DFT-r2SCAN predicts that CaRu2SiGe [I4mm] has a density of states within about 0.4 eV of the Fermi level of 0.411 states/eV per atom.

DFT-r2SCAN gives La₂CoPdGe₄Si₂ [P4mm, #99] (1 + 1 superlattice) a density of states within about 0.4 eV of the Fermi level of 0.329 states/eV per atom.

BEEF-vdW predicts that TiNbNi₂Cu₂ [P3̄m1, #164] has a density of states within about 0.4 eV of the Fermi level of 0.934 states/eV per atom.

DFT-HSE06 predicts that TaIr3 [P63/mmc] has a density of states within about 0.4 eV of the Fermi level of 0.259 states/eV per atom.

optB88-vdW gives YLu [P3̄m1, #164] (2 + 2 superlattice) a density of states within about 0.4 eV of the Fermi level of 1.628 states/eV per atom.

DFT-r2SCAN predicts that Ti₂Pt₂CuPdAu₂ [P4̄m2, #115] (1 + 1 superlattice) has a density of states within about 0.4 eV of the Fermi level of 0.553 states/eV per atom.

DFT-PBEsol gives MoPt₂Pd₂ [C2/m, #12] a density of states within about 0.4 eV of the Fermi level of 0.812 states/eV per atom.

AM05 predicts that Hf₂TaWSi₂ [Pmn2₁, #31] (2 + 2 superlattice) has a density of states within about 0.4 eV of the Fermi level of 0.267 states/eV per atom.

DFT-PBEsol gives LaV₂Si₂C [P4/mmm, #123] a density of states within about 0.4 eV of the Fermi level of 0.646 states/eV per atom.

LAK gives NiIn2 [I4/mcm] a density of states within about 0.4 eV of the Fermi level of 0.443 states/eV per atom.

DFT-PBEsol predicts that La₂FeIrPd₂Sb₄ [P4mm, #99] (1 + 1 superlattice) has a density of states within about 0.4 eV of the Fermi level of 0.621 states/eV per atom.

TM predicts that WMoRu2 [P4/mmm] has a density of states within about 0.4 eV of the Fermi level of 0.981 states/eV per atom.

optB86b-vdW predicts that Ta4FeP [P4/mcc] has a density of states within about 0.4 eV of the Fermi level of 0.844 states/eV per atom.

DFT-PBEsol gives CdHgAs₂P₂ [C2, #5] (1 + 1 superlattice) a density of states within about 0.4 eV of the Fermi level of 0.080 states/eV per atom.

DFT-PBEsol predicts that Cs₂Cd₂PBi [P4mm, #99] has a density of states within about 0.4 eV of the Fermi level of 0.098 states/eV per atom.

DFT-HSE06 predicts that AuZn₂ [Fm3̄m, #225] has a density of states within about 0.4 eV of the Fermi level of 0.314 states/eV per atom.